Simulation summary

With r2SCAN+D3(BJ), we obtain for Cd5ZnS2Se4 (P3m1) a hole mass (harmonic mean over directions) of 0.368 m_e.